crystal; system; functional; remark; initial-state O 1s binding-energy shift (relative to its element's mean in the defect-free film) [eV]; initial-state O 1s binding-energy shift (relative to the same atom without the defect) [eV]
amorphous In-Zn oxide (In:Zn = 1:5); "O atom (bonded to 2 In and 1 Zn; to 2 In and 2 Zn without the defect; 2.43 Å from the defect) at an O vacancy holding two H (charge 0; as two H on metals; the missing O was bonded to 2 In and 2 Zn; nearest metals Zn at 1.9 Å, In at 2.2 Å, In at 2.5 Å, Zn at 2.7 Å and Zn at 3.6 Å)"; r²SCAN; "not checked against measurements; a learned potential made the glass; with the core hole its sign may differ"; -0.03; -0.10
amorphous oxide with a metal composition of In:Ga:Zn = 1:1:4; "O atom (bonded to 1 Ga and 3 Zn; 3.31 Å from the defect) at an O vacancy with one H 3.8 Å away (charge -1; as H on metal; the missing O was bonded to 1 In, 1 Ga and 2 Zn; the metals nearest to the vacant site are Zn at 1.6 Å, In at 1.6 Å, Zn at 2.1 Å, Zn at 2.4 Å and Ga at 2.9 Å)"; r²SCAN; "not checked against measurements; a learned potential made the glass; it may ionize in a larger cell; metals trap two of the electrons, and in HSE06 such forms are almost never as stable as charge +1; without the cell's charged background, about 0.2 eV higher per unit of positive charge; with the core hole its sign may differ"; 0.60; 0.12